Calculated properties

parallel bilayer of BN midway between Ab Bc and Ab Ca stacking, under a vertical pressure of 8 GPa, sites lettered from the bottom, anions in capitals by DFT-LDA (remark: not checked against measurements) -> energy (enthalpy) relative to Ab Bc stacking 14.93 meV per unit cell, interlayer spacing between the facing atomic planes 2.873 Å